Calculated properties

| Compound | Symmetry | Functional | Result |
|---|---|---|---|
| Cs2CuNbTe4 | Fddd | HSE06 | calculated least direct gap 1.83 eV; calculated band gap with spin-orbit coupling 1.40 eV |
| K7Ba5Cu7O12 | Cm, #8 | HSE06 | calculated least direct gap 3.27 eV; density 4.31 g/cm³; energy above competing phases 17 meV/atom |